First-principles data

With r2SCAN, we obtain for TiRu4Al3 in I4/mmm a states at the Fermi level of 0.80 per eV per atom.